First-principles data

Task: estimate the PBE+D3(BJ) result for SSeZr (P3m1, #156).
Answer: C33 47.43 GPa and C44 13.35 GPa

Q: What does rSCAN give for CoSe (P63/mmc) (at 6 GPa)?
A: The density of states N(E) averaged over approximately EF ± 0.2 eV is 0.742 states/eV per atom and the average electron speed at the Fermi level is 3.624 10⁵ m/s.

Q: What does PBE+D3(BJ) give for S6SnTaZr (P3m1, #156) (under 4 GPa pressure)?
A: The unit cell dimension a is 3.487 angstrom, the c-axis lattice parameter is 16.44 angstrom, the calculated density is 5.595 g cm⁻³, the mean nearest-neighbour distance is 2.510 angstrom and the average distance from the Zr site to its 6 nearest neighbors is 2.521 angstrom.

Q: What does SCAN give for Mo2Si8TaW (Pmmm, #47) ((100)-plane biaxial strain: +1.5%)?
A: The calculated VBM–CBM gap is 0.00 eV.